Computed values

Y3Al5O12(110)/PbS(110) interface
functional: r²SCAN+rVV10
potential step due to the interface dipole: -0.23 eV

I-42d MgSiAs2(101) on I-42d ZnSnP2(101), fit 2
functional: r²SCAN+rVV10
interface dipole barrier: -0.30 eV

hexagonal GaN(10-10)/Sb2TeSe2(0001) interface
functional: r²SCAN+rVV10
potential step due to the interface dipole: 0.43 eV

YSi(001)/Sc4C3(110) interface
functional: r²SCAN+rVV10
potential step due to the interface dipole: 0.02 eV

C2/m Ni3Sn4(100) on Pnma LaBO3(100)
functional: r²SCAN+rVV10
potential step due to the interface dipole: 1.12 eV

monolayer arsenene stacked on monolayer PtO2
functional: r²SCAN+rVV10
interface dipole barrier: -0.247 eV

Pd4Se(100)/InGaP2(100) [zincblende (110)] interface
functional: r²SCAN+rVV10
potential step due to the interface dipole: 0.48 eV

I-42d MgSiAs2(001) on P-4m2 AlInAs2(001) [zincblende (100)], fit 2
functional: r²SCAN+rVV10
interface dipole barrier: -0.28 eV

R3m Sb2TeSe2(0001) on Pn-3m Cu2O(111)
functional: r²SCAN+rVV10
potential step due to the interface dipole: -0.66 eV

hexagonal MoS2(0001)/Sb2TeSe2(0001) interface
functional: r²SCAN+rVV10
potential step due to the interface dipole: 0.30 eV

orthorhombic BaTiO3(100)/hexagonal CuAlO2(10-10) interface
functional: r²SCAN+rVV10
potential step due to the interface dipole: -0.38 eV

P-43m Cu3NbS4(110) on Fm-3m Na2O(110)
functional: r²SCAN+rVV10
potential step due to the interface dipole: 3.03 eV